{"formula": "HgAsP", "sg": "C2", "xc": "r²SCAN", "remark": "doubtful: it relaxed to a cell whose proportions differ from the given one's by over 8%", "formation energy [eV per atom]": 0.10}
{"formula": "Nb6MoRh", "sg": "Pmmm", "xc": "MACE-MPA-0 (machine-learned potential)", "bulk modulus [GPa]": 226}
{"formula": "FeCo3Au3", "sg": "R3m", "xc": "r²SCAN", "density of states within about 0.2 eV of the Fermi level [states/eV per atom]": 0.661, "spin polarisation near the Fermi level [%]": -61.70, "largest spin moment on one atom [μB]": 3.031}
{"formula": "CH3N3O2Se", "sg": "P-1", "case": "+1.6% biaxial strain in the (010) plane", "xc": "optB88-vdW", "computed smallest direct gap [eV]": 3.757}
{"formula": "MgSnBi2", "sg": "I-42d", "case": "under 6 GPa", "xc": "mBEEF", "volume [Å³ per atom]": 32.9}
{"formula": "Ru4FeGa5", "sg": "P4/mmm", "xc": "PET-OMat-S (machine-learned potential)", "lowest optical phonon at the zone centre (negative if imaginary) [cm⁻¹]": 55.13}
{"formula": "Mn3S2Se", "sg": "P63mc", "xc": "GGA-PBEsol", "volume [Å³ per atom]": 22.4}
{"formula": "Mo6Ru7", "sg": "R-3m", "xc": "HSE", "computed band gap [eV]": 0.00}
{"formula": "C2H3AuClN", "sg": "P21/m", "case": "under 0.5 GPa", "xc": "HSE06+D3", "computed band gap [eV]": 4.60}
{"formula": "Cu3TaSe4", "sg": "I-42m", "xc": "PET-OMat-S (machine-learned potential)", "remark": "without LO-TO splitting", "highest zone-center phonon frequency [cm⁻¹]": 254}
{"formula": "Ba4PbSeI2", "sg": "P2/m", "case": "(001) biaxial strain, ε = -1.5%", "xc": "r²SCAN", "energy relative to the unstrained cell [meV/atom]": 2.744, "mean in-plane stress, positive in tension [GPa]": -0.610}
{"formula": "LaCdAg3Si2", "sg": "Amm2", "xc": "r²SCAN", "remark": "doubtful: the k-mesh, or the interpolation on it, may be too coarse", "density of states within about 0.2 eV of the Fermi level [states/eV per atom]": 0.300}
{"formula": "B-Ta2O5", "case": "under uniaxial strain of -4.5% in the [100] direction", "xc": "HSE", "longest distance from Ta to its first shell of neighbours [Å]": 2.206, "mean transverse strain [%]": 1.240}
{"formula": "Zr4Ru8SnGe3", "sg": "Pm-3m", "xc": "PET-OMat-S (machine-learned potential)", "bulk modulus [GPa]": 199}
{"formula": "Ta2IrO6", "sg": "P-3m1", "xc": "r²SCAN", "elastic constant C33 [GPa]": 390.2, "elastic constant C44 [GPa]": 101.0, "Poisson's ratio (Hill average)": 0.343, "longitudinal speed of sound in a polycrystal [km/s]": 5.926, "transverse speed of sound in a polycrystal [km/s]": 2.900, "elastic Debye temperature [K]": 444.4}
{"formula": "GeSe2", "sg": "P-3m1", "xc": "DFT-LDA", "density of states within about 0.2 eV of the Fermi level [states/eV per atom]": 0.343, "mean Fermi velocity [10⁵ m/s]": 3.017}
{"formula": "HfSi3C4", "sg": "P-43m", "case": "ordered, space group Imm2, 50% unlike pairs", "xc": "r²SCAN+rVV10", "formation energy [eV per atom]": -0.16}
{"formula": "Ti3Ru4Ni2Al3", "sg": "P-3m1", "case": "ordered, space group P-3m1, 33% unlike pairs", "xc": "LAK", "computed band gap [eV]": 0.00}
{"formula": "CaSbS3", "sg": "R-3", "xc": "HSE06+D3(BJ)", "computed smallest direct gap [eV]": 2.637}
{"formula": "MgCo2AsP", "sg": "Fmm2", "case": "Fmm2 site ordering", "xc": "r²SCAN", "computed band gap [eV]": 0.00}
{"formula": "K2GeCl6", "sg": "I4/m", "xc": "GGA-PBEsol", "formation energy [eV per atom]": -1.45}
{"formula": "TiNb5Al2", "sg": "P-4m2", "xc": "SevenNet-l3i5 (machine-learned potential)", "bulk modulus [GPa]": 143}
{"formula": "MgScHf", "sg": "I4mm", "xc": "MS0", "volume [Å³ per atom]": 22.9}
{"formula": "Ta4Mo3Ir", "sg": "Pmmm", "case": "+1.6% biaxial strain in the (001) plane", "xc": "PET-MAD-S 1.6 (machine-learned potential)", "volume [Å³ per atom]": 16.8}